We ran transition-state theory on rev-vdW-DF2//r2SCAN+rVV10 (no better than guessing on published processes) on the initial uptake of dichlorobis(cyclopentadienyl)hafnium with no inhibitor on bare Cu(111) versus hydroxylated monoclinic ZrO2(-111), with 4.5 bridging OH per nm² (precursor at 10 Pa) (remark: this method missed its lab check on sticking probabilities; first steps on ideal surfaces, not a film's selectivity; the limits are for a further step that takes 1 s or no time; this approach missed its lab check on selectivity; uptake on Cu(111) may be too high) and found that its lower limit of log10 of the uptake-rate ratio Cu(111)/ZrO2 at 150 °C is -9.6, its lower limit of log10 of the uptake-rate ratio Cu(111)/ZrO2 at 250 °C is -10.7, its lower limit of log10 of the uptake-rate ratio Cu(111)/ZrO2 at 350 °C is -9.8, its upper limit of log10(R_Cu(111)/R_ZrO2) for uptake at 150 °C is -2.7, its upper limit of log10(R_Cu(111)/R_ZrO2) for uptake at 250 °C is 0.3 and its upper limit of log10(R_Cu(111)/R_ZrO2) for uptake at 350 °C is 1.1.